Calculated properties

Task: estimate the r2SCAN-D4/SMD//B3LYP-D4 result for aqueous Si-O scission with NH<sub>3</sub> as the etching species (Si(OH)<sub>3</sub>-OSi(OH)<sub>3</sub> cluster for SiO<sub>2</sub>) (3 further explicit waters, etchant at 1 mol/L, associative path) (remark: this method missed its lab check).
Answer: Gibbs free energy of the reactant complex relative to the separated reactants at 25 °C -2.9 kJ mol⁻¹, ΔG of TS1 for Si-N bond formation at 25 °C with respect to the separate reactants 38.4 kJ mol⁻¹, ΔG<sub>IM</sub> relative to the sum of the isolated reactants (adduct intermediate, T = 25 °C) 24.1 kJ mol⁻¹, G(TS2) − G(separated reactants) for the Si–O bond-breaking step at 25 °C 85.2 kJ mol⁻¹ and Gibbs free energy of the product complex relative to the separated reactants at 25 °C 37.0 kJ mol⁻¹

Q: What does r2SCAN-D4//ωB97X-D3(BJ) give for the gas-phase dissociative electron attachment e⁻ + TiF4(NHMe2) → TiF3(NHMe2)⁻ + F (remark: not checked against measurements; a ground state's spin is unsure)?
A: The E<sub>th</sub> (thermochemical, 0 K) is 5.78 eV.

Q: What does r²SCAN give for Al hopping between interstitial positions in TaB<sub>2</sub> in P6/mmm?
A: The local magnetic moment on Al in the most stable configuration is 0.0 μB, the ΔV<sub>rel</sub> (ground state) is 22.2 Å³ and the d<sub>min</sub>(Al-B) in the lowest-energy configuration is 1.98 angstrom.

Task: estimate the r²SCAN result for interstitial H at the C core of the Frank partial of vacancy type in SiC in P6<sub>3</sub>mc (4H polytype, Burgers vector 1/4[0001], line along ⟨11-20⟩, fault plane (0001), lowest core structure found, one defect per 12.3 Å of line) (remark: this method missed its lab check in Si).
Answer: E<sub>b</sub> to the dislocation (E<sub>b</sub> > 0 attractive), E<sub>F</sub> − E<sub>VBM</sub> = 0.57 eV 2.26 eV and E<sub>b</sub> to the dislocation (E<sub>b</sub> > 0 attractive), E<sub>F</sub> − E<sub>VBM</sub> = 1.74 eV 2.05 eV

Task: estimate the r2SCAN with HSE06 band edges result for the point defect Cu<sub>Li</sub> in ferroelectric LiNbO<sub>3</sub> in R3c (in the growth that favours it most, with chemical potentials relative to the elements of 0 eV for Cu and -3.01 eV for Li) (remark: not checked against measurements).
Answer: E<sub>f</sub>(q = +4, E<sub>F</sub> = E<sub>VBM</sub>) -6.08 eV, E<sub>f</sub>(q = +3, E<sub>F</sub> = E<sub>VBM</sub>) -5.40 eV, E<sub>f</sub>(q = +2, E<sub>F</sub> = E<sub>VBM</sub>) -4.57 eV, E<sub>f</sub>(q = +1, E<sub>F</sub> = E<sub>VBM</sub>) -2.53 eV, E<sub>f</sub>(q = 0, E<sub>F</sub> = E<sub>VBM</sub>) 0.48 eV and ΔH<sub>f</sub> (E<sub>F</sub> = E<sub>VBM</sub> + E<sub>g</sub>/2) -0.01 eV

Task: estimate the BEEF-vdW on rescaled rev-vdW-DF2 geometries result for a single I-for-Mo substitution 1.5 Å under the terminating Si plane of Mo<sub>3</sub>Si(110) (I relaxes off the site) (remark: the same calculation in rev-vdW-DF2 missed its lab check on pure metals; metastable, as the impurity lies lower away from the site).
Answer: substitutional formation energy E<sub>f</sub> (μ_I from gaseous HI minus 1/2 H<sub>2</sub>, μ_Mo from bulk solid Mo) 1.91 eV and seg. energy (ref. like site at depth 4.1 Å, negative favors this site) -3.40 eV

Q: What does PBEsol on HSE06 geometries give for the point defect Ge<sub>Al</sub> in alpha-Al<sub>2</sub>O<sub>3</sub> (charge 0, spin 1/2, about C3 symmetry, nucleus: Al with 6 O at 1.86 to 1.97 Å, 2.75 Å from the atom with the most spin) (remark: this charge is never the stable one; the isotropic part lacks core polarization)?
A: The isotropic hyperfine parameter a for ²⁷Al is -3.51 MHz and the axial hyperfine coupling constant b of ²⁷Al with A∥ = a + 2b is 0.56 MHz.

Q: What does HSE06-D3(BJ)//r2SCAN+rVV10 give for the etch step (*O)2Si(OH)2 + HF(g) → (*O)2SiF(OH) + H2O(g) (HF replacing OH) on amorphous SiO<sub>2</sub> (4.1 OH/nm²) (at a site where one Si atom starts bonded to O at 1.60, O at 1.63, O at 1.64, O at 1.64 Å, 1.45 nm² cell) (remark: not checked against measurements; one patch of a glass that a learned potential made; one site of one small amorphous model; the surface is metastable, as it has a lower form)?
A: The reactant adsorption energy before reaction (negative means binding) is -0.56 eV, the energy change of reaction, separated reactants to products after desorption is -0.19 eV, the minimum ΔE<sub>rxn</sub> over the sites sampled (separated reactants → separated products) is -0.27 eV, the reaction energy from the separated reactants to the adsorbed products, before desorption is -0.25 eV and the E<sub>des</sub> of the gaseous product is 0.06 eV.

Q: What does r2SCAN+rVV10//rev-vdW-DF2 give for the (102) facet of NiSi in Pnma (outer planes as cut: Si/Ni/Si/Si at depths of 0.0/0.1/0.3/0.4 Å, axes: 5.2 × 3.4 × 5.6 Å) (remark: not checked against measurements)?
A: The E<sub>surf</sub> (at mid-range chemical potentials) is 2.2 J m⁻².

Task: estimate the r²SCAN result for a Ga atom (bonded to 5 O; to 6 O without the defect; 2.34 Å from the defect) at an O vacancy (charge +2; the missing O was bonded to 2 In and 2 Ga; nearest metals Ga at 2.2 Å, In at 2.3 Å, Ga at 2.3 Å, In at 2.7 Å and Zn at 3.0 Å) in amorphous InGaZnO4 (remark: not checked against measurements; a learned potential made the glass; includes a lasting rearrangement of the glass; without the cell's charged background, about 0.2 eV higher per unit of positive charge; with the core hole its sign may differ).
Answer: initial-state Ga 1s core-level binding energy shift relative to the Ga average in the defect-free film 0.23 eV and Ga 1s binding energy shift in the initial-state approximation, relative to the same atom without the defect 0.29 eV

Q: What does PBEsol on HSE06 geometries give for the point defect Fe<sub>In</sub> in bixbyite In<sub>2</sub>O<sub>3</sub> (charge +2, spin 3/2, on the In site with 6 O at a mean 2.18 Å, about S6 symmetry, nucleus: O with 4 In at 2.10 to 2.27 Å, 4.04 Å from the atom with the most spin, mean of 6 alike)?
A: The isotropic ¹⁷O hyperfine constant A<sub>iso</sub> is -1.35 MHz, the anisotropic ¹⁷O hyperfine coupling constant b (A∥ = a + 2b) is -0.87 MHz, the e²qQ/h for ¹⁷O is -1.62 MHz and the spin-up minus spin-down electron count in the atom's Voronoi cell is 0.029 electrons.

Task: estimate the HSE06 on r2SCAN geometries result for a Ga atom (bonded to 4 O; 3.73 Å from the defect) at an O vacancy holding two H (charge 0; as two H on metals; the missing O was bonded to 3 Ga; nearest metals Ga at 1.8 Å, Ga at 1.8 Å, Ga at 2.5 Å, Ga at 3.1 Å and Ga at 3.5 Å) in a-Ga<sub>2</sub>O<sub>3</sub> (remark: such values missed their lab check; a learned potential made the glass).
Answer: ⁷¹Ga quadrupole coupling C_Q (eQV_zz/h) 32.9 MHz

Q: What does HSE give for the point defect Zr<sub>Sc</sub> in bixbyite Sc<sub>2</sub>O<sub>3</sub> (in its lowest form at each charge) (remark: not checked against measurements)?
A: The lowest diagonal component of the elastic dipole tensor in its principal axes, for charge state -1 and a Fermi level at the valence band edge (positive if it swells the crystal) is 4.7 eV, the intermediate principal value of the force dipole tensor (elastic dipole, positive for dilation of the crystal) in the -1 charge state, E<sub>F</sub> at the valence band top is 7.4 eV and the largest principal value of the elastic dipole tensor in charge state -1 with the Fermi level at the VBM (positive for lattice expansion) is 9.4 eV.

Q: What does PBEsol on rescaled r2SCAN geometries give for a substrate-free layer, 0.75 nm thick, parallel to the (100) plane of RuAl in Pm-3m (5 atomic layers, both faces Al-terminated, with 5.6 H atoms/nm² adsorbed in an ordered layer on the top face)?
A: The density of states at the Fermi energy per conductor atom is 0.333 states/(eV atom).

Q: What does PBEsol ΔSCF on r2SCAN geometries give for an O atom (bonded to 1 Al at 1.86 Å and 2 Hf at 2.07 to 2.09 Å; bonded to the added Al; 1.9 Å into the amorphous HfO2 from the electrode's outer plane) at Al on Ti's site (in the electrode's outer plane against the amorphous HfO2) in a stack of amorphous HfO<sub>2</sub>/amorphous SiO<sub>2</sub> stack sandwiched between TiN(001) electrodes with 1.7 additional oxygen atoms/nm² (remark: atoms' shifts narrowly missed their lab check; one small model of the interface; the shift's zero is unsure by a few tenths of an eV)?
A: The O 1s BE shift (reference: mean peak position in defect-free amorphous HfO<sub>2</sub>, 3–5.5 Å from the metal) is -0.56 eV, the O 1s binding energy shift due to initial-state effects, taking as reference the mean line 3 to 5.5 Å from the metal in the defect-free amorphous HfO<sub>2</sub> layer is -0.56 eV and the final-state contribution to the O 1s core-level shift relative to the average line 3 to 5.5 Å from the metal in defect-free amorphous HfO<sub>2</sub> is 0.00 eV.

Q: What does DD-PBE0 on HSE06 geometries give for Ge on Si's site next to interstitial Co in diamond cubic Si in Fd-3m (charge +1, spin 1, about C2v symmetry, nucleus: Co with 9 Si at 2.42 to 2.75 Å and 1 Ge at 2.77 Å, part of the defect and with the most spin) (remark: not checked against measurements)?
A: The C<sub>Q</sub>(⁵⁹Co) is 3.06 MHz.

Q: What does r2SCAN+rVV10//rev-vdW-DF2 give for the reaction SiOH* → OH* + Si* on Ru/Si-terminated CsCl-type RuSi(110) (remark: not checked against measurements)?
A: The reaction energy with each species adsorbed separately is 1.27 eV.

Task: estimate the rev-vdW-DF2 result for Mo(CH<sub>3</sub>C(CH<sub>2</sub>)(CH<sub>3</sub>)N) adsorbate on Mo<sub>5</sub>Si<sub>3</sub>(110) with Si termination.
Answer: C–N bond length in the adsorbate 1.52 angstrom

Task: estimate the r2SCAN+rVV10 result for polar orthorhombic (Pca21) ZrO2 with Al on 6.25% of the cation sites and compensating vacancies on 1.56% of the O sites ((111) film at -1% biaxial strain, one quasi-random Zr30Al2O63 cell) (remark: the polar phase is strongly distorted).
Answer: mass per unit volume 5.916 g/cm3 and effective polar optical phonon frequency 258 cm-1

Q: What does PBE0-D3(BJ) give for gaseous Si(tBu)(OMe)3?
A: The Si-L bond length (L bound through C) is 1.867 angstrom, the d<sub>min</sub>(Si-O), central atom to ligand is 1.631 angstrom, the r<sub>max</sub>(Si–O), central atom to ligand is 1.642 angstrom, the intrinsic atomic orbital charge on the central Si is 1.65 e and the Bader partial charge on the Si centre is 3.15 e.

Q: What does PBEsol ΔSCF on r2SCAN+rVV10 geometries give for a surface Zn atom (bonded to 3 O, and to Cl of the adsorbate; level with the adsorbate-free surface's top heavy atom; one of 3 alike) beside the adsorbed product of the step MoO2Cl* → MoO2* + Cl* (earlier: MoO2Cl2 dissociates at its bond to Cl) on clean (10-10) surface of wurtzite ZnO (coverage 0.75 per nm²) (remark: its lab check passed, but had no case like this; the product may have lower forms)?
A: The XPS chemical shift of Zn 2p3/2 from the substrate component is 0.59 eV.

Task: estimate the CCSD(T)//ωB97X-D3(BJ) result for the gas-phase dissociative ionization e⁻ + CH2ClCH2Cl → CH2ClCH2⁺ (rearranged) + Cl + 2 e⁻ (parent molecule: 1,2-dichloroethane).
Answer: E<sub>th</sub> (thermochemical, 0 K) 11.21 eV

Task: estimate the optB88-vdW//rev-vdW-DF2 result for the reaction Rh(cod)(Cp)* + O* → Rh(cyclo[CCHCHCHCH])(cod)* + OH* on Rh(111) (cod: 1,5-cyclooctadiene) (remark: this method puts whole depositions too far uphill).
Answer: reaction energy with each species adsorbed separately -1.66 eV

Task: estimate the HSE06-D3(BJ)//r2SCAN+rVV10 result for the reaction Sb (adatom) + As (top layer) → Sb (top layer) + As (adatom) (an adatom's exchange into the top layer) on adsorbate-free GaAs(110) (1.35 nm² cell) (remark: not checked against measurements).
Answer: energy of reaction 0.52 eV